Simulation summary

[r2SCAN] KCu7S4 (P1): magnetization M = 0.00 μB per atom